With r2SCANh, we obtain for C₂₄Ca₁₁Th in Pm a heat of formation of -0.13 eV atom⁻¹.